{"compound": "WVC2", "space_group": "Pmm2", "method": "PBE", "unit-cell parameter a [Å]": 2.778, "unit cell dimension b [Å]": 2.880, "c [Å]": 4.981, "mass density [g/cm3]": 10.79, "average nearest-neighbor distance ⟨dNN⟩ [Å]": 2.158}
{"compound": "rhombohedral elemental antimony", "space_group": "R-3m, #166", "system": "-1.2% [0001] uniaxial strain", "method": "PBE", "unit-cell parameter a [Å]": 4.378, "mass density [g/cm3]": 6.459, "average nearest-neighbor distance ⟨dNN⟩ [Å]": 2.947, "shortest Sb–neighbor distance in the first coordination shell [Å]": 2.947, "d_max from Sb to its first coordination shell [Å]": 2.947, "average Poisson strain [%]": 0.226, "experimental value": "unstrained Sb (A7, R-3m): a = 4.307, c = 11.273 Å (299 K); unstrained Sb (grey, R-3m): density = 6.68 g/cm³ (293 K)"}